r2SCAN+D3(BJ) gives a sheet of monoclinic Mo₂Se₃Te [P2/m, no. 10] (1L) an energy of cleavage of 0.44 J/m2.

rVV10 predicts that a sheet of rhombohedral BiSbSeTe₂ [R3̄m, no. 166] (3L) has an energy of cleavage of 0.43 J/m2.

rVV10 gives a sheet of monoclinic PbSnS₂ [P2₁/c, no. 14] (3L) an energy of cleavage of 0.60 J/m2.

r2SCAN+D3(BJ) gives a sheet of 1T'-MoTe₂ (1L) an energy of cleavage of 0.41 J/m2.